First-principles data

Within PET-OMat-S (machine-learned potential), a neutral Ge-on-Si antisite (next to 3 Ge and 1 Si) in SnGe8Si3 (space group Cm) (24-atom cell, from the pure elements) is found to have a formation energy of -0.04 eV. Within HSE06, a neutral H interstitial in SnGe13 (space group R3m) (42-atom cell, Sn-rich) (remark: doubtful) is found to have a formation energy of 1.81 eV. Within r²SCAN, a neutral Co_Al center in monoclinic Al2 Co4 Ni1 Pt1 (space group C2/m, No. 12) (pure-element reservoirs, 32-atom supercell) (remark: doubtful: it includes the strain energy of another functional's geometry) is found to have a formation energy of 0.89 eV. A neutral B_P center (site 1 of 6) in trigonal Al1 As2 B7 P6 (space group P3m1, No. 156) (pure-element reservoirs, 48-atom supercell) was studied in PET-OMAD-S (machine-learned potential), where its formation energy equals 3.03 eV. Within LDA, a neutral V_In center (site 2 of 2) in tetragonal Ga1 In3 Zr12 (space group P4/mmm, No. 123) (pure-element reservoirs, 32-atom supercell) (remark: doubtful: it includes the strain energy of another functional's geometry) is found to have a formation energy of 4.00 eV. A neutral N_i center in rhombohedral P2 Sc1 Zr1 (space group R-3m, No. 166) (pure-element reservoirs, 52-atom supercell) was studied in r²SCAN, where its formation energy equals 1.09 eV. Within mBEEF, a neutral F_i center in cubic Cd1 F6 Li1 Rb2 (space group Fm-3m, No. 225) (pure-element reservoirs, 40-atom supercell) (remark: doubtful: it includes the strain energy of another functional's geometry) is found to have a formation energy of 0.65 eV. Within GAM, a neutral Vac_Ti center in tetragonal O6 Ti2 V1 (space group P4_2/mnm, No. 136) (pure-element reservoirs, 36-atom supercell) (remark: doubtful: it includes the strain energy of another functional's geometry) is found to have a formation energy of 5.71 eV. Within HSE06, a neutral In-on-Sb antisite (site 2 of 4) in Au4In3SnSb4 (space group Cm) (36-atom cell, from the pure elements) (remark: doubtful: it includes the strain energy of another functional's geometry) is found to have a formation energy of -0.62 eV. A neutral V_Se center (site 2 of 2) in orthorhombic Be1 Se2 Zn1 (space group Pmc2_1, No. 26) (pure-element reservoirs, 32-atom supercell) was studied in r²SCAN, where its formation energy equals 3.71 eV. A neutral O_i center in rhombohedral Bi2 Se3 (space group R-3c, No. 167) (Se-rich case, periodic cell with 30 atoms) was studied in SevenNet-l3i5 (machine-learned potential), where its formation energy equals -0.51 eV. A neutral V_C center (next to 6 Hf) in monoclinic C2 Hf3 N2 Ti1 (space group C2/m, No. 12) (pure-element reservoirs, 48-atom supercell) was studied in GGA-PBEsol, where its formation energy equals 1.10 eV. Within SevenNet-l3i5 (machine-learned potential), a neutral Sn_Nb center in full-Heusler NbNi2Sn (pure-element reservoirs, 32-atom supercell) is found to have a formation energy of 0.80 eV. A neutral V_W center in rhombohedral Nb3 W1 (space group R-3m, No. 166) (Nb-rich case, periodic cell with 32 atoms) was studied in PET-MAD-S 1.6 (machine-learned potential), where its formation energy equals 2.92 eV. A neutral Mg-on-Ga antisite (site 2 of 2) in MgAg5Ga6 (space group C2/m) (36-atom cell, from the pure elements) was studied in HSE06 (remark: doubtful: it includes the strain energy of another functional's geometry), where its formation energy equals -0.29 eV. A neutral V_C center (next to 2 Ta and 4 Ti) in rhombohedral C4 Ta3 Ti5 (space group R3m, No. 160) (pure-element reservoirs, 24-atom supercell) was studied in GGA-PBEsol, where its formation energy equals 2.79 eV. A neutral V_In center (site 1 of 2) in tetragonal Al1 In3 Y12 (space group P4/mmm, No. 123) (pure-element reservoirs, 32-atom supercell) was studied in r²SCAN, where its formation energy equals 4.13 eV. A neutral V_Ba center in orthorhombic Ba2 Se3 (space group Cmc2_1, No. 36) (Se-rich case, periodic cell with 30 atoms) was studied in PET-OMAD-S (machine-learned potential), where its formation energy equals 0.45 eV. Within GGA-PBEsol, a neutral Ta_Pt center in tetragonal Pt1 Ta4 (space group I4/m, No. 87) (Ta-rich case, periodic cell with 25 atoms) is found to have a formation energy of -0.26 eV. Within r²SCAN, a neutral V_Ge center (site 3 of 3) in monoclinic Ge3 Si7 Sn2 (space group Pm, No. 6) (pure-element reservoirs, 24-atom supercell) (remark: doubtful) is found to have a formation energy of 2.55 eV. A neutral Se_i center in trigonal Pt3 S5 Se5 Zr2 (space group P3m1, No. 156) (pure-element reservoirs, 45-atom supercell) was studied in HSE06+D3(BJ) (remark: doubtful: it includes the strain energy of another functional's geometry), where its formation energy equals 1.23 eV. A neutral V_O center (site 1 of 3) in rhombohedral O1 Zn1 (space group R3m, No. 160) (O-rich case, periodic cell with 24 atoms) was studied in LDA (remark: doubtful: it includes the strain energy of another functional's geometry), where its formation energy equals 4.44 eV. Within AM05, a neutral Zr vacancy in Pb2ZrTiO6 (space group Cm) (40-atom cell, from the pure elements) (remark: doubtful: it includes the strain energy of another functional's geometry) is found to have a formation energy of 13.60 eV. Within GGA-PBEsol, a neutral Rh-on-Ir antisite in IrRh3 (space group Pmmm) (32-atom cell, Ir-rich) is found to have a formation energy of 0.07 eV. Within SevenNet-l3i5 (machine-learned potential), a neutral Ni-on-Hf antisite in Hf3Rh3Ni2B (space group P-62m) (27-atom cell, from the pure elements) is found to have a formation energy of 2.15 eV. A neutral Sn interstitial in TiSnPt2Se8 (space group C2/m) (24-atom cell, from the pure elements) was studied in PET-OMat-S (machine-learned potential) (remark: doubtful: it includes the strain energy of another functional's geometry), where its formation energy equals 1.03 eV. A neutral V_Br center (site 2 of 3) in orthorhombic Br2 Cl1 Zr1 (space group Amm2, No. 38) (pure-element reservoirs, 32-atom supercell) was studied in HSE06+D3(BJ) (remark: doubtful: it includes the strain energy of another functional's geometry), where its formation energy equals 4.41 eV. Within r2SCAN+SOC, a neutral Vac_Pd center in tetragonal Cu1 Pd1 V3 (space group I4mm, No. 107) (pure-element reservoirs, 25-atom supercell) (remark: doubtful: it includes the strain energy of another functional's geometry) is found to have a formation energy of 2.02 eV. A neutral Te_W center (next to 6 Se) in trigonal Se3 Ta1 Te1 W1 (space group P3m1, No. 156) (pure-element reservoirs, 36-atom supercell) was studied in OFR2 (remark: doubtful: it includes the strain energy of another functional's geometry), where its formation energy equals 3.60 eV. Within r²SCAN, a neutral V_Se center (site 1 of 3) in triclinic Cs2 Ge1 Se4 (space group P-1, No. 2) (pure-element reservoirs, 28-atom supercell) is found to have a formation energy of 1.43 eV. Within LDA, a neutral V_Se center in monoclinic Cd2 Hg1 Se1 Te2 (space group C2, No. 5) (pure-element reservoirs, 24-atom supercell) (remark: doubtful: it includes the strain energy of another functional's geometry) is found to have a formation energy of 1.93 eV. A neutral Be vacancy (site 2 of 2) in C14 Be2W (space group P63/mmc) (36-atom cell, W-rich) was studied in HSE06 (remark: doubtful: it includes the strain energy of another functional's geometry), where its formation energy equals 2.65 eV.